{"compound": "AlAs", "system": "(1 1 0)-oriented surface, 16.2 Å film", "method": "r2SCAN+rVV10", "ionization potential [eV]": 5.63, "lab value": "AlAs (F-43m): ionisation energy 6 eV"}
{"compound": "MgHgZn3S5", "space_group": "Cm", "system": "neutral zinc vacancy (site 2 of 3), 30-atom cell, from the pure elements", "method": "DFT-PBE", "formation energy [eV]": 4.12}
{"compound": "Ti3CN2", "space_group": "I4/mmm", "system": "(0 0 1)-oriented surface, 6.4 Å film", "method": "DFT-PBEsol", "work function [eV]": 3.00}
{"compound": "CdZnCl2Br2", "space_group": "Cm", "method": "r2SCAN+D3(BJ)", "hole mass (harmonic mean over directions) [m_e]": 1.112}
{"compound": "rock-salt MgS", "space_group": "Fm-3m", "system": "(0 0 1)-oriented surface, 12.9 Å film", "method": "RPBE+D3", "electron affinity [eV]": 2.50}
{"compound": "Pb5SSe4", "space_group": "Immm", "system": "(0 1 0)-oriented surface, 9.3 Å film", "method": "SevenNet-l3i5 (machine-learned potential)", "surface energy [J/m2]": 0.21}
{"compound": "monoclinic Co3Se4", "method": "HSE03", "magnetic moment [μB/atom]": 0.17}
{"compound": "GeIn2Te4", "system": "neutral germanium on the indium site in a sheet, 28-atom cell, from the pure elements", "method": "DFT-PBEsol", "formation energy [eV]": 0.43}
{"compound": "TiSi", "system": "(010) film, about 7 Å thick", "method": "DFT-PBEsol", "work function [eV]": 4.03}
{"compound": "RhCo4", "space_group": "Immm", "system": "(0 1 0)-oriented surface, 3.5 Å film", "method": "DFT-PBEsol", "magnetic moment [μB/atom]": 1.66}
{"compound": "AlWCN", "space_group": "P3m1", "method": "DFT-PBE", "formation energy [eV/atom]": -0.24}
{"compound": "Si7Ge", "space_group": "Cm", "system": "neutral Ge vacancy, 32-atom cell, Ge-rich", "method": "DFT-PBEsol", "remark": "doubtful: the cell, or its vacuum, may be too small for this result", "formation energy [eV]": 2.68}
{"compound": "ScNbPS2", "space_group": "R3m", "method": "PET-OMat-S (machine-learned potential)", "remark": "doubtful: it includes the strain energy of another functional's geometry", "formation energy [eV/atom]": -1.17}
{"compound": "Pb3Sn2Se2Te3", "space_group": "Imm2", "system": "(0 1 0)-oriented surface, 6.3 Å film", "method": "DFT-HSE06", "ionization potential [eV]": 4.17}
{"compound": "fluorite-type SrF2", "system": "(3 1 1)-oriented surface, 5.3 Å film", "method": "DFT-PBE", "electron affinity [eV]": 1.43}
{"compound": "InVC2", "space_group": "P63mc", "system": "(10-10)-oriented surface, 11.8 Å film", "method": "DFT-PBEsol", "work function [eV]": 4.91}